{"compound": "Ag_i point defect near the interface of a-Al2O3 on a-InGa3Zn2O8", "system": "1.5 Å into the amorphous InGa3Zn2O8 from interface 2, bonded to 4 O at charge +3, bonded to 3 O + 1 Zn at charge +1", "method": "TASK", "remark": "one site in one model; shallow levels aren't counted; includes a wider rearrangement of the stack", "stable charge across the gap of amorphous InGa3Zn2O8 [e]": 1}